FeSi-type RuSi
functional: r²SCAN
distance to the next valence band: 0.18 eV

Ca2(Cl2)(SO4)2 [C2/m]
functional: r²SCAN
distance to the next valence band: 0.11 eV

Ba4B2ON4 [Cmce]
functional: r²SCAN
distance to the next valence band: 0.00 eV

ordered Mg2Sn0.5Si0.5 [R-3m]
functional: r²SCAN
distance to the next valence band: 0.00 eV

C15H9N3O2 [P-1]
functional: r2SCAN+rVV10
distance to the next valence band: 0.13 eV

SrLaSe2F [P4/nmm]
functional: r2SCAN+rVV10
distance to the next valence band: 0.00 eV

C14H19NO5S [P21]
functional: r2SCAN+rVV10
distance to the next valence band: 0.00 eV

Cs2TiO2S [Cmcm]
functional: r²SCAN
distance to the next valence band: 0.34 eV